At the DFT-PBEsol level, the band of the Si-O stretch of OH bonded to Si (the higher in wavenumber of 2 such; one mode per cell) at the reacting site before the step O-Hf(C5H5)(NMe2)2* → O-HfH(C5H5)(NMe2)* + MeN=CH2 (earlier: HfCp(NMe2)3 binds at O-H and loses NMe2 as HNMe2) on α-cristobalite SiO2(101) with 4.9 single silanols per nm² (1.6 nm² cell) (remark: not checked against measurements; rough, from few k-points) shows an IR band intensity per simulation cell (sum over both field directions parallel to the surface) of 150 km/mol. At the RPBE//rev-vdW-DF2 level, the dissociation of adsorbed H2O into adsorbed OH and H on CO-precovered Mo(321) (9.0 CO per nm²) (cell cross-section 1.11 nm^2) (remark: the layer has a lower arrangement that the search missed; the layer rearranges into a higher form than its reference, and a lower one may exist; the search may have missed a lower arrangement of the layer; any barrier to entering the layer is left out) shows a transition-state energy relative to the gas-phase reactant of 0.54 eV. According to DFT-r2SCAN, an O atom (neighbours In at 2.17 Å (which has 5 O), In at 2.27 Å (5 O), In at 2.28 Å (6 O), In at 2.39 Å (5 O); 2.44 Å from the defect) at interstitial H (charge -1; as H on metal; nearest metals In at 1.8 Å, In at 2.1 Å, In at 2.8 Å, In at 2.9 Å and In at 3.5 Å) in a-InGaO (In:Ga = 3:1) (remark: not checked against measurements; a learned potential made the glass; usually not the lowest form at this charge; without the cell's charged background, about 0.2 eV higher per unit of positive charge; with the core hole its sign may differ) has a ΔEB(O 1s, initial state) with respect to the pristine-film O average of 0.04 eV and an O 1s BE shift (initial state only, same atom, defective minus pristine) of -0.23 eV. At the transition-state theory on r2SCAN+rVV10 level, the etch step *RuF2 + *F → RuF3(g) (the Ru is an adatom, and takes F from the terrace) on (110) RuAl with 1.0 F nm⁻² on its terrace (1.00 nm^2 surface supercell) (remark: not checked against measurements; a higher saddle may lie on the way; r2SCAN+rVV10's magnetism here may be an artefact; the products lie above the transition state) shows a log10 of the rate coefficient for barrier crossing in s⁻¹ at 25 °C of -3.4, a log10 of the rate coefficient for barrier crossing in s⁻¹ at 250 °C of 3.5 and a log10 of the rate coefficient for barrier crossing in s⁻¹ at 600 °C of 7.2. At the r2SCAN+rVV10 level, EtSH adsorbed on fluorinated bixbyite In2O3(111), with 10.1 F per nm² (coverage 0.56 per nm², intact) (remark: one of several forms of this termination) shows a net charge of the adsorbed species by Bader partitioning of 0.23 e and a vacuum level shift upon adsorption of -0.58 eV. At the DD-r2SCAN level, a vacancy–Ga defect pair (V_Zn–Ga_Zn) in wurtzite ZnO [#186] (most favourable atomic arrangement for each defect charge) (remark: not checked against measurements) shows a minimum eigenvalue of the elastic dipole tensor P(q = -1), electron chemical potential at the VBM (positive for a defect that expands the host) of -0.9 eV, a P2 (principal elastic dipole components ordered P1 ≤ P2 ≤ P3, positive = expansive), q = -1, EF = E_VBM of 0.3 eV and a maximum principal elastic dipole, charge -1, EF − E_VBM = 0 (positive for expansion) of 0.5 eV. At the r2SCAN+rVV10 level, W(NtBu)2(NMe2)2 adsorbed on bare hexagonal La2O3(0001) (non-dissociative adsorption, θ = 0.62 nm⁻²) shows a net charge of the adsorbed species by Bader partitioning of -0.12 e and a vacuum level shift upon adsorption of -0.31 eV. According to r2SCAN on HSE06 geometries, a N–Cl defect pair (N_O–Cl_O) in monoclinic ZrO2 (charge -1, spin 1/2, on the O site with 4 Zr at a mean 2.21 Å and the O site with 3 Zr at a mean 2.09 Å, about C1 symmetry, nucleus: Zr with 7 O at 2.06 to 2.28 Å, 3.11 Å from the atom with the most spin) (remark: not checked against measurements) has a quadrupole interaction constant eQV_zz/h for zirconium-91 of -7.63 MHz.